First-principles data

DFT-r2SCAN predicts that Ho2CuS2O14Te2 (011) (No. 2) (terminated by a half-occupied layer of O over a half-occupied layer of S2O2, O, a half-occupied layer of O and Ho) (remark: 4f levels left out) has a tensile surface stress averaged over directions of 0.6 N/m.
r²SCAN with HSE06 band edges predicts that an interstitial H atom (H_i) in Ga2CuAsSe2 (No. 119) (in the growth environment that most promotes this defect) (remark: further charges may be stable) has a formation energy with Fermi level in mid gap of 1.67 eV.
DFT-r2SCAN gives a neutral Sr vacancy defect (Vac_Sr) in AgSr2Ge3 (No. 69) (Wyckoff site 8f, x = 0.25, y = 0.25, z = 0.25, Sr-rich chemical potential) a unrelaxed formation energy of 3.19 eV and a change of net moment of 0.0 μB.
r²SCAN+rVV10 gives Al2Sr5As6 (110) (No. 55) (terminated by Al over As) a work function of 4.52 eV.
r²SCAN with HSE06 band edges gives Br incorporated on the S sublattice (Br_S) in IrPS (No. 198) (remark: further charges may be stable) a zero phonon line (hole capture at charge 0) of 2.26 eV, a relaxation energy (hole capture at charge 0) of 0.28 eV, a mean phonon energy (hole capture at charge 0) of 39 meV, a lower bound on the Huang Rhys factor (hole capture at charge 0) of 7.1, a classical barrier to nonradiative capture (hole capture at charge 0) of 3.54 eV and an emission peak if radiative (hole capture at charge 0) of 1.98 eV.
DFT-r2SCAN predicts that Al3Ca2Si4 (010) (No. 36) (terminated by 2 Si over Al) has a tensile surface stress averaged over directions of 0.3 N/m.
DFT-r2SCAN gives Ti3Te (No. 82) an energy of formation of -0.42 eV/atom.
DFT-r2SCAN predicts that a disordered solid solution of Ti0.5Lu0.5B2 (No. 191) has a mean nearest neighbour distances (Ti–B) of 2.48 Å and a mean nearest neighbour distances (Lu–B) of 2.53 Å.